According to HISS, nitrogen substituting for oxygen in amorphous indium gallium zinc oxide (In:Ga:Zn = 3:2:1) (at an O site originally bonded to Ga at 1.88 Å, Zn at 2.15 Å, In at 2.17 Å, Ga at 2.25 Å) (remark: a learned potential made the glass; not checked against measurements, and a related check on crystals missed; a single hole may be bound too weakly; one site in one model) has a (+1/0) thermodynamic transition level below the conduction band edge of 1.84 eV, a (0/-1) thermodynamic transition level below the conduction band edge of 1.42 eV, a (+1/0) thermodynamic transition level above the valence band edge of 1.56 eV and a (0/-1) thermodynamic transition level above the valence band edge of 1.98 eV.
According to HSE06 (relaxed in HSE06), amorphous InGaZnO4 containing an O_i defect (at a site where it rests at charge 0 as a peroxide ion, with O bonded to Ga at 1.94 Å, In at 2.21 Å, and O bonded to In at 2.10 Å, Zn at 2.17 Å) (remark: a learned potential made the glass; not checked against measurements, and a related check on crystals missed; one site in one model) has a (0/-1) thermodynamic transition level below the conduction band edge of 1.00 eV, a (-1/-2) thermodynamic transition level below the conduction band edge of 1.57 eV, a (0/-2) thermodynamic transition level above the valence band edge of 1.11 eV, a (0/-1) thermodynamic transition level above the valence band edge of 1.40 eV and a (-1/-2) thermodynamic transition level above the valence band edge of 0.82 eV.
According to r2SCAN, oxygen interstitial (O_i) in a-In-Ga-Zn-O with In:Ga:Zn = 2:1:1 (at a site where it rests at charge 0 as a peroxide ion, with O bonded to In at 2.12 Å, In at 2.22 Å, and O bonded to Zn at 2.01 Å, In at 2.16 Å) (remark: a learned potential made the glass; not checked against measurements, and a related check on crystals missed; the RPA puts such levels lower in energy; one site in one model) has a (0/-2) thermodynamic transition level below the conduction band edge of 0.15 eV.
At the HISS level, N on O's site in amorphous In-Ga-Zn oxide (In:Ga:Zn = 2:2:1) (mean over sites) (remark: a learned potential made the glass; not checked against measurements, and a related check on crystals missed; a single hole may be bound too weakly) shows a (+1/0) thermodynamic transition level below the conduction band edge of 1.54 eV, a (0/-1) thermodynamic transition level below the conduction band edge of 1.01 eV, a (+1/0) thermodynamic transition level above the valence band edge of 1.90 eV and a (0/-1) thermodynamic transition level above the valence band edge of 2.42 eV.
According to HSE06 (relaxed in HSE06), nitrogen substituting for oxygen in amorphous indium gallium zinc oxide (In:Ga:Zn = 4:1:1) (at an O site originally bonded to In at 2.05 Å, In at 2.18 Å, In at 2.26 Å, In at 2.46 Å) (remark: a learned potential made the glass; not checked against measurements, and a related check on crystals missed; the RPA puts such levels lower in energy; one site in one model) has a (+1/-1) thermodynamic transition level below the conduction band edge of 0.39 eV.
According to DD-PBE0, amorphous Ga-Zn-O (Ga:Zn = 1:2) containing one interstitial O2 molecule (at a site beside a void where it rests at charge 0 as a triplet O2 molecule, with O bonded to no metal, and O bonded to no metal) (remark: a learned potential made the glass; not checked against measurements, and a related check on crystals missed; one site in one model; includes a lasting rearrangement of the glass) has a (0/-1) thermodynamic transition level below the conduction band edge of 0.97 eV and a (-1/-2) thermodynamic transition level below the conduction band edge of 1.26 eV.
According to HISS, N on O's site in amorphous In-Ga oxide (In:Ga = 1:2) (at an O site originally bonded to Ga at 1.82 Å, In at 2.10 Å, In at 2.21 Å) (remark: a learned potential made the glass; not checked against measurements, and a related check on crystals missed; one site in one model) has a (+1/-1) thermodynamic transition level below the conduction band edge of 1.58 eV and a (+1/-1) thermodynamic transition level above the valence band edge of 2.20 eV.
At the HSE06 (relaxed in HSE06) level, N-doped amorphous Ga-Zn-O (one N_O, Ga:Zn = 1:5) (at an O site originally bonded to Ga at 1.82 Å, Zn at 1.94 Å, Zn at 2.07 Å, Zn at 2.11 Å) (remark: a learned potential made the glass; not checked against measurements, and a related check on crystals missed; the RPA puts such levels lower in energy; one site in one model; includes a lasting rearrangement of the glass) shows a (+1/-1) thermodynamic transition level below the conduction band edge of 0.91 eV.